{"compound": "Ag₂MgGeSSe₃", "space_group": "#8", "system": "on the lattice of MgAg2SiSSe3", "method": "BLYP", "remark": "doubtful: the gap is so narrow that the bands may be crossed or inverted", "calculated smallest direct gap [eV]": 0.105}
{"compound": "ZnMg₆O₇", "space_group": "#139", "system": "+0.8% biaxial strain in the (110) plane", "method": "PET-OMAD-S (machine-learned potential)", "average κ_L at 300 K [W/m·K]": 16.86, "phonon thermal conductivity κ_ph in the plane normal to c at 300 K [W/m·K]": 20.23, "directionally averaged lattice thermal conductivity at 300 K without isotope scattering [W/m·K]": 17.72}
{"compound": "Cd₂SrRb₂S₄", "space_group": "#12", "system": "-2% biaxial strain in the (001) plane", "method": "r²SCAN+D3(BJ)", "strain energy [meV per atom]": 5.093, "average of the two in-plane principal stresses (tension taken as positive) [GPa]": -1.489}
{"compound": "Mg₂SrH₆", "space_group": "#123", "system": "at 8 GPa", "method": "DFT (r2SCAN)", "direction-averaged optical dielectric constant": 3.498, "isotropically averaged refractive index n(λ → ∞)": 1.870, "birefringence n_∥ − n_⊥ relative to the optic axis": -0.102}
{"compound": "Cu₅Au₃", "space_group": "#65", "method": "DFT-PBEsol", "ΔE_f [eV per atom]": -0.04}
{"compound": "LaAg2Zn", "space_group": "R-3m", "method": "DFT-PBEsol", "ΔE_f [eV per atom]": -0.22}
{"compound": "ZrPt", "space_group": "Pmma", "system": "on the lattice of TiPt", "method": "PET-OMat-S (machine-learned potential)", "remark": "without LO-TO splitting", "highest-frequency Γ mode without LO–TO splitting [cm-1]": 264}
{"compound": "PtRb₂", "space_group": "#225", "method": "DFT (LDA)", "min. optical phonon freq. at Γ (imag. as negative) [cm-1]": 75.57}
{"compound": "Cs5AgCl4", "space_group": "I4/mmm", "system": "-0.8% uniaxial strain along [001]", "method": "DFT-PBEsol", "volume per atom [Å3/atom]": 42.3}
{"compound": "Ga₂InAg₃S₆", "space_group": "#12", "method": "DFT-PBEsol", "remark": "doubtful: it relaxed to a cell whose proportions differ from the given one's by over 8%", "electron effective mass m* [m₀]": 0.17}
{"compound": "Au₂InAsS₄", "space_group": "#1", "system": "on the lattice of InAu2AsSe4", "method": "DFT-PBEsol", "remark": "without LO-TO splitting", "highest-frequency Γ mode without LO–TO splitting [cm-1]": 348}
{"compound": "Sc3S2", "space_group": "R-3m", "method": "HSE12", "C33 [GPa]": 161.8, "C44 [GPa]": 63.22, "ν (Hill average)": 0.236, "speed of sound (longitudinal, polycrystalline) [km s⁻¹]": 7.104, "transverse sound velocity v_t of the polycrystalline aggregate [km s⁻¹]": 4.175, "θ_D^el [K]": 513.0}